Formula; Symmetry; System; experiment; Method; Remark; Magnetization M [μ_B/atom]
Pd₃PtCo₃W; P4̄m2, No. 115; -; -; GGA-PBEsol; -; 0.40
CrTi₇N₈; P3̄m1, No. 164; -; -; GGA-PBEsol; -; 0.11
AgCuCoAl; F-43m; at 10 GPa; -; GGA-PBE; doubtful; 0.09
Fe3TeO6; R-3; -; -; LAK; not the ground state; 1.20
TiSi₂C₂Sn; P3m1, No. 156; -; -; GGA-PBEsol; -; 0.05
Al₅CoW₂; P4/mmm, No. 123; -; -; GGA-PBE; -; 0.20
Fe₃Ru₃Lu₂Si₄; P2/m, No. 10; constrained to the La₂Ru₃Fe₃Si₄ lattice; -; revPBE+U; -; 0.37
CrVCl₆; -; isolated sheet, biaxial in-plane strain ε = +3%; -; GGA-PBEsol; -; 0.62
Ni2Cu2N; P4/mmm; -0.8% uniaxial strain along [110]; -; r²SCAN+rVV10; -; 0.14
GdBS₃; Pna2₁, No. 33; -; -; PBE+U; -; 0.00
Pt₂FeCuF₁₂; P1̄, No. 2; -; -; AM05; -; 0.31
V₂MgO₅; Cmcm, No. 63; -; -; r²SCAN; -; 0.00
Ca2CuFeO4; P4/mmm; +1.2% biaxial strain in the (001) plane; -; PBE+rVV10L; -; 0.43
VWZr₂O₈; Cmmm, No. 65; -; -; LDA; -; 0.24
NbErC₂; R3̄m, No. 166; -; -; PBE+U; -; 0.75
rhombohedral bismuth iron oxide; R3c, No. 161; uniaxial strain ∥ [0001]: +1.6%, transverse dimensions constant; BiFeO3 (perovskite): saturation moment per atom = 0.01 μB (in a saturating field, 5 K, weak ferromagnetism of canted antiferromagnet, epitaxial film, SQUID magnetometry); GGA-PBE; not the ground state; 0.80
cubic VSrO₃; Pm3̄m, No. 221; under biaxial strain of -0.5% in the (111) plane; -; PW91; -; 0.00
O1-CoO2; P-3m1; -; -; LDA+U; -; 0.33
titanite-type MnSi₂O₅; -; ferromagnetically ordered; -; PBE0; -; 0.62
layered perovskite dipotassium manganese tetrafluoride; -; -; -; PBEsol+U; -; 0.00
manganous bromide (MnBr₂); -; isolated sheet, biaxial in-plane strain ε = +0.5%; -; LDA (VWN); -; 1.67
VRb₃O₃; P2₁/c, No. 14; -; -; PBE+U; -; 0.00
EuLaP₂O₈; I4̄m2, No. 119; (110)-plane biaxial strain: +2%, cell clamped out of plane; -; GGA-PBEsol; -; 0.50
Mn₂Pb₃Si₄O₁₄; P321, No. 150; -; -; r²SCAN; -; 0.35
NiNaRbF₄; I4mm, No. 107; constrained to the KNaNiF₄ lattice; -; GGA-PBEsol; -; 0.29
VZrSr₂O₆; P4/mmm, No. 123; under biaxial strain of +1.5% in the (001) plane; -; WC; -; 0.10
dimanganese phosphide (Mn₂P); P6̄2m, No. 189; -; -; GGA-PBEsol; -; 1.14
Au₂Mn; I4/mmm, No. 139; under biaxial strain of +0.8% in the (001) plane; unstrained Au2Mn (tetragonal, I4/mmm): saturation moment per atom = 1.16 μB (in a saturating field, field-induced ferromagnetic state, extrapolated to infinite field and 0 K, magnetization); vdW-DF-cx; -; 1.34
FeAl; Pm-3m; -0.8% biaxial strain in the (001) plane; -; revPBE; -; 0.36
Al₂CoTa; P4/mmm, No. 123; -; -; GGA-PBEsol; doubtful; 0.07
Bi₂PrO₄I; P4/mmm, No. 123; uniaxial strain ∥ [100]: -0.5%; -; GGA-PBEsol; -; 0.23
MnCd₂O₄; Fmmm, No. 69; -; -; GGA-PBE; -; 0.00